DFT results

When the (11$\bar{2}$0) surface of lanthanum palladium silver germanide La$_{2}$PdAgGe$_{2}$ in P$\bar{6}$m2 (6.6 Å film) is calculated with HISS (remark: doubtful: it includes the strain energy of another functional's geometry), the surface energy is 1.27 J/m^2. When the (111) surface of nickel indium carbide Ni$_{6}$In$_{2}$C in Fm$\bar{3}$m (13.0 Å film) is calculated with DFT-LDA (remark: doubtful: it includes the strain energy of another functional's geometry), the surface energy is 1.77 J/m^2. We ran hybrid DFT (HSE06) on a (110) film of CdSiSb2 (about 9 Å thick (on the ordered crystal's own axes)) and found that its calculated minimum direct energy gap is 0.855 eV. We ran TM on a substitutional gold impurity at the palladium site (Au$_{\mathrm{Pd}}$) in Zr$_{2}$PtPdAl$_{2}$ intermetallic in P$\bar{6}$m2 (1 in 6) (remark: doubtful: it includes the strain energy of another functional's geometry) and found that its substitutional energy is 0.33 eV. When a neutral Y interstitial in Y2LuScO6 in P-6m2 (30-atom cell, from the pure elements) is calculated with DFT (r2SCAN), the formation enthalpy is 3.70 eV. When ordered In$_{0.75}$Ga$_{0.25}$S in Cm is calculated with r²SCAN+D3(BJ), the bulk modulus is 33 GPa. We ran DFT (r2SCAN) on MnFe$_{4}$Co intermetallic in P3m1 and found that its average DOS within approximately ±0.4 eV of the Fermi level is 1.303 states/eV per atom. We ran SCAN on a substitutional sulfur impurity at the selenium site (S$_{\mathrm{Se}}$) (site 1 of 3) in ordered MoSe$_{0.75}$Te$_{1.25}$ in Pm (1 in 6) and found that its calculated largest E$_{g}$ near the Fermi energy is 0.596 eV and its calculated E$_{gap}$ (HOMO-LUMO) is 0.596 eV. In the lab, bulk GaAs0.5Sb0.5 (alloy, F-43m) shows a band gap of 0.81 eV. We ran hybrid DFT (HSE06) on the (110) surface of chalcopyrite-ordered GaAs$_{0.5}$Sb$_{0.5}$ (8.4 Å film) and found that its calculated minimum direct energy gap is 1.690 eV. We ran DFT (PBEsol) on a slab model of the (110) surface of BaCd intermetallic (about 9 Å thick) and found that its workfunction is 2.59 eV. As measured, Cs2NaAlF6 (Fm-3m) has a = 8.628 Å (cubic elpasolite, high-pressure form). We ran DFT (r2SCAN) on Cs2NaAlF6 in Fm-3m and found that its unit-cell parameter a is 8.598 angstrom. We ran DFT-LDA on the (110) surface of SrHN in Cmcm (12.0 Å film) and found that its valence band maximum below the vacuum level is 3.14 eV. We ran hybrid DFT (HSE06) on H substituting for O (2-fold site) in InSeO3F in P21/m (1 in 12) and found that its substitutional energy is 3.62 eV. We ran HISS on the copper titanium oxide CuTi$_{2}$O$_{5}$ in C2/c and found that its calculated largest E$_{g}$ near the Fermi energy is 4.487 eV, its calculated E$_{gap}$ (HOMO-LUMO) is 4.487 eV and its max. atomic spin moment m$_{s}$ is 0.800 Bohr magnetons. We ran HISS+SOC on the (001) surface of LaVO4 in I41/a (11.9 Å film) and found that its valence band maximum below the vacuum level is 8.48 eV. When a substitutional niobium impurity at the molybdenum site (Nb$_{\mathrm{Mo}}$) in TiMoNi$_{2}$Al$_{4}$ intermetallic in Pmm2 (1 in 4) is calculated with HISS, the average DOS within approximately ±0.4 eV of the Fermi level is 0.370 states/eV per atom.